Computed values

Within r²SCAN, Pb7GeO16 in Immm is found to have a volume of 13.5 Å³/atom.
the manganese iron germanide Mn4FeGe in C2/m (NM calculation) was studied in r²SCAN, where its volume equals 10.8 Å³/atom.
Within r²SCAN, Ta2BC in Cmcm is found to have a volume of 11.3 Å³/atom.
Within r²SCAN, Nb6FeAl intermetallic in Pm-3 is found to have a volume of 17.0 Å³/atom.